First-principles data

Sr2ZnNAs in P21/m by PET-OMAD-S (machine-learned potential) => arithmetic mean of the Voigt and Reuss shear moduli 33.80 GPa, Young's modulus (Voigt–Reuss–Hill average) 83.64 GPa, Poisson's ratio ν$_H$ in the Hill approximation 0.237, longitudinal wave velocity of the polycrystalline aggregate 4.445 km s⁻¹, transverse sound velocity v$_t$ of the polycrystalline aggregate 2.609 km s⁻¹, Debye temperature from elastic wave velocities 307.1 K